Compound, Symmetry, Functional, Remark, DOS near EF (about ±0.2 eV) [states/eV per atom]
trigonal ordered Hf0.5Zr0.5N, P-3m1, DFT (r2SCAN), doubtful, 0.281